Simulation summary

## aqueous-phase deprotonation [Co(C2H7NO)(H2O)4]³⁺ → [Co(C2H6NO)(H2O)4]²⁺ + H⁺, ligand, in any protonation state: ethanolamine
ωB97M-V/SMD//B3LYP-D4 with 12 explicit outer waters plus a DLPNO-CCSD(T) correction found without them results
remark: the same calculation in ωB97M-V/SMD missed its lab check; the method's mean absolute error on like measurements is 1.9 log units
pKa at 25 °C: -0.3

## I/TiN(100) with 5.6 I atoms nm⁻² adsorbed on the originally clean surface, removal of one surface atom as TiI4(g), simulation cell with a 0.71 nm² cross-section parallel to the surface
r2SCAN+rVV10 results
remark: not checked against measurements; an upper bound
removal energy (at the easiest site found, with any ligands taken from the surface): 5.99 eV

## gaseous tBuCOOH, name: pivalic acid
binary-encounter-Bethe (BEB) theory on G0W0 levels//ωB97X-D3(BJ) results
remark: not checked against measurements
electron-impact ionization rate coefficient (Maxwellian electrons, kT = 2 eV): 1.9e-16 m³/s
electron-impact ionization rate coefficient (Maxwellian electrons, kT = 3 eV): 2e-15 m³/s
electron-impact ionization rate coefficient (Maxwellian electrons, kT = 5 eV): 1.6e-14 m³/s
electron-impact ionization rate coefficient (Maxwellian electrons, kT = 10 eV): 9.8e-14 m³/s

## cubic HfN (space group #225), freestanding 1.75 nm (110) film, 11-atomic-layer-thick film
r2SCAN results
remark: magnetic here, unlike the bulk, perhaps spuriously
relaxed interlayer spacing (layers 1 and 2 from the top): 1.448 Å
relaxed interlayer spacing (layers 2 and 3 from the top): 1.658 Å
relaxed interlayer spacing (layers 3 and 4 from the top): 1.608 Å